First-principles data

* GaInAg2Te2Se2 in C2, #5, temperature: 900, bands: hse06, carriers: holes, doping: 19: phonons at Γ and the response to a field (r²SCAN) static relative permittivity supplied to AMSET 11.8, effective polar optical phonon energy 21 meV
* InNi4Tl3O14 in R-3m, #166, temperature: 900, bands: hse06, carriers: electrons, doping: 19: phonons at Γ and the response to a field (r²SCAN+U) static relative permittivity supplied to AMSET 19.7, effective polar optical phonon energy 34 meV
* AuAg2Y3Te6 in P31m, #157, temperature: 900, bands: hse06, carriers: holes, doping: 19: phonons at Γ and the response to a field (r²SCAN) static relative permittivity supplied to AMSET 17.8, effective polar optical phonon energy 17 meV
* CuInTe2 in I-42d, temperature: 300, bands: hse06, carriers: holes, doping: 19: phonons at Γ and the response to a field (r²SCAN+rVV10) static relative permittivity supplied to AMSET 14.0, effective polar optical phonon energy 20 meV
* spinel Ga2ZnO4, temperature: 300, bands: hse06, carriers: electrons, doping: 19: phonons at Γ and the response to a field (r²SCAN) static relative permittivity supplied to AMSET 10.5, effective polar optical phonon energy 76 meV
* In2CuNaTe4 in I-4, #82, temperature: 600, bands: hse06, carriers: holes, doping: 19: phonons at Γ and the response to a field (r²SCAN) static relative permittivity supplied to AMSET 11.4, effective polar optical phonon energy 19 meV
* InGe2SbTe6 in R3, #146, temperature: 600, bands: hse06, carriers: holes, doping: 19: phonons at Γ and the response to a field (r²SCAN+rVV10) static relative permittivity supplied to AMSET 26.4, effective polar optical phonon energy 15 meV
* Sn4PbZnNa2 in Cc, #9: phonons at Γ and the response to a field (r²SCAN) static relative permittivity supplied to AMSET 30.6, effective polar optical phonon energy 12 meV
* MgAs2Te4 in R-3m, #166, temperature: 300, bands: hse06, carriers: electrons, doping: 19: phonons at Γ and the response to a field (r²SCAN+rVV10) static relative permittivity supplied to AMSET 126.4, effective polar optical phonon energy 21 meV
* AlCa3Sb3 in Pnma, #62: phonons at Γ and the response to a field (r²SCAN+rVV10) static relative permittivity supplied to AMSET 17.1, effective polar optical phonon energy 25 meV
* wurtzite AlSb in P6_3mc, #186, temperature: 900, bands: hse06, carriers: electrons, doping: 19: phonons at Γ and the response to a field (r²SCAN) static relative permittivity supplied to AMSET 11.4, effective polar optical phonon energy 41 meV
* δ-Ga2O3, temperature: 300, bands: hse06, carriers: electrons, doping: 19: phonons at Γ and the response to a field (r²SCAN) static relative permittivity supplied to AMSET 12.4, effective polar optical phonon energy 78 meV
* stannite ZnAg2SiSe4, temperature: 600, bands: hse06, carriers: holes, doping: 19: phonons at Γ and the response to a field (r²SCAN) static relative permittivity supplied to AMSET 10.0, effective polar optical phonon energy 25 meV
* ZnCd2HgMg4Sb16 in P1, #1: phonons at Γ and the response to a field (r²SCAN+rVV10) static relative permittivity supplied to AMSET 13.8, effective polar optical phonon energy 13 meV
* AuS in C2/m, #12, temperature: 600, bands: hse06, carriers: holes, doping: 19: phonons at Γ and the response to a field (r²SCAN+rVV10) static relative permittivity supplied to AMSET 11.7, effective polar optical phonon energy 32 meV
* Sn3TeSe2 in Pnma, #62, temperature: 600, bands: hse06, carriers: electrons, doping: 19: phonons at Γ and the response to a field (r²SCAN+rVV10) static relative permittivity supplied to AMSET 34.7, effective polar optical phonon energy 19 meV
* ordered SnAs1.5P0.5 in Pbam, #55: phonons at Γ and the response to a field (r²SCAN+rVV10) static relative permittivity supplied to AMSET 15.2, effective polar optical phonon energy 26 meV
* CuAu2TaTe4 in P-42m, temperature: 600, bands: hse06, carriers: electrons, doping: 19: phonons at Γ and the response to a field (r²SCAN) static relative permittivity supplied to AMSET 9.7, effective polar optical phonon energy 11 meV
* ordered Mg0.75Cd0.25Sb2 in C222, #21, temperature: 900, bands: hse06, carriers: electrons, doping: 19: phonons at Γ and the response to a field (r²SCAN+rVV10) static relative permittivity supplied to AMSET 18.7, effective polar optical phonon energy 16 meV
* Cu3PSe3S in Cm, #8: phonons at Γ and the response to a field (r²SCAN) static relative permittivity supplied to AMSET 14.3, effective polar optical phonon energy 27 meV
* ordered PbAs0.25P0.75 in P-3, #147, temperature: 600, bands: hse06, carriers: holes, doping: 19: phonons at Γ and the response to a field (r²SCAN+rVV10) static relative permittivity supplied to AMSET 18.3, effective polar optical phonon energy 21 meV
* BiYTe3 in Fddd, #70, temperature: 600, bands: hse06, carriers: holes, doping: 19: phonons at Γ and the response to a field (r²SCAN) static relative permittivity supplied to AMSET 26.7, effective polar optical phonon energy 17 meV
* AuZnCuSiTe4 in I-4, #82, temperature: 600, bands: hse06, carriers: holes, doping: 19: phonons at Γ and the response to a field (r²SCAN) static relative permittivity supplied to AMSET 15.1, effective polar optical phonon energy 15 meV
* CdTe2 in Pa-3, temperature: 600, bands: hse06, carriers: holes, doping: 19: phonons at Γ and the response to a field (r²SCAN+rVV10) static relative permittivity supplied to AMSET 21.0, effective polar optical phonon energy 14 meV
* Hg2GeTe4 in I-4, #82, temperature: 600, bands: hse06, carriers: holes, doping: 19: phonons at Γ and the response to a field (r²SCAN+rVV10) static relative permittivity supplied to AMSET 19.0, effective polar optical phonon energy 12 meV
* ZnSb2 in P2_1/c, #14, temperature: 600, bands: hse06, carriers: holes, doping: 19: phonons at Γ and the response to a field (r²SCAN+rVV10) static relative permittivity supplied to AMSET 14.9, effective polar optical phonon energy 17 meV
* ZnCu2SiTeS3 in Cm, #8: phonons at Γ and the response to a field (r²SCAN) static relative permittivity supplied to AMSET 10.2, effective polar optical phonon energy 34 meV
* Nb2Au3Ag3Te8 in R3m, #160, temperature: 300, bands: hse06, carriers: holes, doping: 19: phonons at Γ and the response to a field (r²SCAN+rVV10) static relative permittivity supplied to AMSET 9.3, effective polar optical phonon energy 12 meV
* BiSrLi in Pnma, #62, temperature: 600, bands: hse06, carriers: electrons, doping: 19: phonons at Γ and the response to a field (r²SCAN) static relative permittivity supplied to AMSET 18.2, effective polar optical phonon energy 18 meV
* Ga2Te5 in I4/m, #87, temperature: 600, carriers: holes, doping: 19: phonons at Γ and the response to a field (r²SCAN+rVV10) static relative permittivity supplied to AMSET 22.0, effective polar optical phonon energy 19 meV
* HfCuTlSe3 in Cmcm, #63, temperature: 600, bands: hse06, carriers: electrons, doping: 19: phonons at Γ and the response to a field (r²SCAN+rVV10) static relative permittivity supplied to AMSET 38.9, effective polar optical phonon energy 17 meV
* AgCuB2Se4 in I-4, temperature: 900, bands: hse06, carriers: holes, doping: 19: phonons at Γ and the response to a field (r²SCAN) static relative permittivity supplied to AMSET 10.2, effective polar optical phonon energy 32 meV